harmonic transition-state theory on RPBE//rev-vdW-DF2 predicts that the reaction ZrBr* + H* → Zr* + HBr* on Al-terminated D023-ZrAl3(110) has a log10 of the backward rate constant in s⁻¹ (300 °C, per site at unit coverages) of 13.0.